[MACE-MPA-0 (machine-learned potential)] tetragonal RhCo₄ (I4/mmm, No. 139): Voigt–Reuss–Hill shear modulus = 103.7 GPa, E_VRH = 267.4 GPa, C11 = 360.8 GPa, C12 = 89.87 GPa, C13 = 180.7 GPa, C33 = 275.9 GPa
[DFT-PBEsol] Sc2Te3 (R-3): Voigt–Reuss–Hill shear modulus = 26.27 GPa, E_VRH = 64.09 GPa, C11 = 69.01 GPa, C12 = 19.89 GPa, C13 = 24.31 GPa, C33 = 68.05 GPa
[DFT-PBEsol] tetragonal Y₂Au₂Pb (P4₂/mnm, No. 136): Voigt–Reuss–Hill shear modulus = 35.02 GPa, E_VRH = 92.37 GPa, C11 = 121.4 GPa, C12 = 75.59 GPa, C13 = 61.17 GPa, C33 = 126.8 GPa
[DFT-PBEsol] trigonal Pb₅SnS₄Se₂ (P-3m1, No. 164): Voigt–Reuss–Hill shear modulus = 31.42 GPa, E_VRH = 79.75 GPa, C11 = 97.38 GPa, C12 = 29.39 GPa, C13 = 45.82 GPa, C33 = 81.63 GPa
[PET-OMAD-S (machine-learned potential)] orthorhombic Ag₄CdHgBr₈ (Amm2, No. 38): Voigt–Reuss–Hill shear modulus = 3.63 GPa, E_VRH = 9.70 GPa, highest Γ-point phonon frequency of the simulation cell = 177.3 1/cm, alloy formation enthalpy from the I-42m parent compounds Ag₂HgBr₄ and Ag₂CdBr₄ = 0.040 meV per atom, isotropic Poisson ratio (VRH) = 0.336, longitudinal acoustic velocity (polycrystalline average) = 1.666 km/s
[SevenNet-l3i5+D3(BJ) (machine-learned potential)] triclinic Cu₄Cd₂Si₂Te₅S₃ (P1, No. 1): Voigt–Reuss–Hill shear modulus = 15.83 GPa, E_VRH = 43.45 GPa, highest Γ-point phonon frequency of the simulation cell = 451.8 1/cm, alloy formation enthalpy from the Pmn21 parent compounds Cu₂CdSiS₄ and Cu₂CdSiTe₄ = 41.23 meV per atom, isotropic Poisson ratio (VRH) = 0.372, longitudinal acoustic velocity (polycrystalline average) = 3.758 km/s
[PET-OMat-S (machine-learned potential)] tetragonal HfZrIr₂Sb₂ (P-42m, No. 111): Voigt–Reuss–Hill shear modulus = 59.94 GPa, E_VRH = 157.8 GPa, C11 = 228.6 GPa, C12 = 101.2 GPa, C13 = 101.1 GPa, C33 = 222.1 GPa
[DFT-HSE06] monoclinic Pd₂Pt₃Te (C2/m, No. 12): Voigt–Reuss–Hill shear modulus = 35.34 GPa, E_VRH = 99.97 GPa, isotropic Poisson ratio (VRH) = 0.414, longitudinal acoustic velocity (polycrystalline average) = 3.903 km/s, S-wave velocity of the polycrystalline material = 1.492 km/s, Debye temperature from elastic constants = 199.4 K
[SevenNet-l3i5 (machine-learned potential)] cubic Pd₇Te (Fm-3m, No. 225): Voigt–Reuss–Hill shear modulus = 32.15 GPa, E_VRH = 90.11 GPa, C11 = 173.9 GPa, C12 = 141.4 GPa, C44 = 50.62 GPa, isotropic Poisson ratio (VRH) = 0.401
[DFT-PBEsol] HfMoO4 (I41/amd): Voigt–Reuss–Hill shear modulus = 132.1 GPa, E_VRH = 342.1 GPa, C11 = 570.0 GPa, C12 = 126.7 GPa, C13 = 135.6 GPa, C33 = 560.3 GPa
[MACE-MPA-0 (machine-learned potential)] orthorhombic Hf₃Co₄Si₄ (Immm, No. 71): Voigt–Reuss–Hill shear modulus = 109.1 GPa, E_VRH = 276.8 GPa, isotropic Poisson ratio (VRH) = 0.269, longitudinal acoustic velocity (polycrystalline average) = 6.012 km/s, S-wave velocity of the polycrystalline material = 3.381 km/s, Debye temperature from elastic constants = 465.0 K
[SevenNet-l3i5 (machine-learned potential)] rhombohedral KTlCl₂ (R3m, No. 160): Voigt–Reuss–Hill shear modulus = 5.94 GPa, E_VRH = 15.98 GPa, C11 = 23.04 GPa, C12 = 13.26 GPa, C13 = 12.76 GPa, C33 = 32.45 GPa
[PET-OMat-S (machine-learned potential)] trigonal Fe₃Co₅ (P3m1, No. 156): Voigt–Reuss–Hill shear modulus = 84.14 GPa, E_VRH = 199.2 GPa, C11 = 262.2 GPa, C12 = 97.23 GPa, C13 = 9.58 GPa, C33 = 212.6 GPa
[DFT-r2SCAN] antiperovskite Sr3SnO (Pm-3m): Voigt–Reuss–Hill shear modulus = 38.79 GPa, E_VRH = 91.90 GPa, C11 = 94.62 GPa, C12 = 25.52 GPa, C44 = 41.91 GPa, isotropic Poisson ratio (VRH) = 0.184
[PET-OMAD-S (machine-learned potential)] orthorhombic Ba₂CaMgGe₂ (Pmc2₁, No. 26): Voigt–Reuss–Hill shear modulus = 21.16 GPa, E_VRH = 52.09 GPa, highest Γ-point phonon frequency of the simulation cell = 204.1 1/cm, alloy formation enthalpy from the Pnma parent compounds BaCaGe and BaMgGe = 5.727 meV per atom, isotropic Poisson ratio (VRH) = 0.231, longitudinal acoustic velocity (polycrystalline average) = 3.663 km/s
[DFT-PBEsol] monoclinic gadolinium digermanate (C2/m, No. 12): Voigt–Reuss–Hill shear modulus = 42.39 GPa, E_VRH = 113.9 GPa, maximum local spin moment = 6.858 Bohr magnetons, isotropic Poisson ratio (VRH) = 0.343, longitudinal acoustic velocity (polycrystalline average) = 5.445 km/s, S-wave velocity of the polycrystalline material = 2.661 km/s
[EAM (force field)] PdAu4Ag3 (I4/mmm): Voigt–Reuss–Hill shear modulus = 35.49 GPa, E_VRH = 98.55 GPa, C11 = 177.7 GPa, C12 = 141.5 GPa, C13 = 131.2 GPa, C33 = 165.1 GPa
[DFT-HSE06] monoclinic MnBe₅Te₆ (Cm, No. 8): Voigt–Reuss–Hill shear modulus = 33.64 GPa, E_VRH = 84.10 GPa, maximum local spin moment = 4.565 Bohr magnetons, alloy formation enthalpy from the F-43m parent compounds BeTe and MnTe = 30.23 meV per atom, isotropic Poisson ratio (VRH) = 0.250, longitudinal acoustic velocity (polycrystalline average) = 4.485 km/s
[SevenNet-0 (machine-learned potential)] orthorhombic Pd₂AuCu₄ (Cmcm, No. 63) (remark: doubtful: it relaxed to a cell whose proportions differ from the given one's by over 8%): Voigt–Reuss–Hill shear modulus = 35.87 GPa, E_VRH = 99.38 GPa, highest Γ-point phonon frequency of the simulation cell = 221.0 1/cm, alloy formation enthalpy from the I4/mmm parent compounds Au₃Cu₄ and Pd₃Cu₄ = -43.83 meV per atom, isotropic Poisson ratio (VRH) = 0.385, longitudinal acoustic velocity (polycrystalline average) = 4.110 km/s
[PET-OMat-S (machine-learned potential)] B2 cobalt monoaluminide (Pm-3m, No. 221): Voigt–Reuss–Hill shear modulus = 101.8 GPa, E_VRH = 256.0 GPa, C11 = 260.2 GPa, C12 = 133.9 GPa, C44 = 140.2 GPa, isotropic Poisson ratio (VRH) = 0.258 [observed: Young's modulus = 294 GPa (B2)]
[EAM (force field)] orthorhombic Ta₃Pd (Cmmm, No. 65) (remark: doubtful: it relaxed to a cell whose proportions differ from the given one's by over 8%): Voigt–Reuss–Hill shear modulus = 53.15 GPa, E_VRH = 144.9 GPa, isotropic Poisson ratio (VRH) = 0.363, longitudinal acoustic velocity (polycrystalline average) = 4.018 km/s, S-wave velocity of the polycrystalline material = 1.865 km/s, Debye temperature from elastic constants = 240.2 K
[DFT-HSE06] tetragonal CsRbPdH₄ (I-4m2, No. 119): Voigt–Reuss–Hill shear modulus = 5.40 GPa, E_VRH = 14.16 GPa, alloy formation enthalpy from the I4/mmm parent compounds Rb₂PdH₄ and Cs₂PdH₄ = 6.287 meV per atom, isotropic Poisson ratio (VRH) = 0.310, longitudinal acoustic velocity (polycrystalline average) = 2.440 km/s, S-wave velocity of the polycrystalline material = 1.280 km/s
[PET-MAD-S 1.6 (machine-learned potential)] monoclinic Rh₂CuAl₈ (C2/m, No. 12): Voigt–Reuss–Hill shear modulus = 42.99 GPa, E_VRH = 114.7 GPa, isotropic Poisson ratio (VRH) = 0.334, longitudinal acoustic velocity (polycrystalline average) = 5.941 km/s, S-wave velocity of the polycrystalline material = 2.964 km/s, Debye temperature from elastic constants = 401.7 K
[PET-OMAD-S+D3(BJ) (machine-learned potential)] trigonal ZrSn₂S₆ (P-31m, No. 162): Voigt–Reuss–Hill shear modulus = 22.81 GPa, E_VRH = 57.30 GPa, C11 = 113.1 GPa, C12 = 35.85 GPa, C13 = 21.44 GPa, C33 = 34.50 GPa